Q: What does HSE12s give for MgZnGe₂P₄ (I-4) (fixed MgCdGe₂P₄ cell)?
A: The calculated min. direct gap is 1.846 eV.

Task: estimate the HSE06 hybrid DFT result for In₃N₂As (P3m1).
Answer: volume 19.1 A^3/atom